First-principles data

Q: What does PBEsol on r2SCAN+rVV10 geometries give for an m-ZrO2 (001) slab in vacuum (P21/c, 6 cation layers) (1 Al (on Zr) + 1 H (interstitial) per 54 Å² 2×1 cell, clean faces, dopants in the first cation layer) (remark: the same calculation in r2SCAN+rVV10 missed its lab check; includes a lasting rearrangement of the host)?
A: The energy change on moving Al from the slab center to the given site (negative if downhill) is -1.416 eV per Al.